## GaLiSSe (space group I212121)
SevenNet-0 (machine-learned potential) results
ΔE_f: -0.97 eV per atom